{"formula": "Mg3CaSe4", "sg": "Cm", "xc": "r2SCAN", "remark": "doubtful: the cell and its end members may not have kept one structure", "ΔH_mix relative to MgSe (P63mc) and CaSe (P63mc) [meV/atom]": 66.55}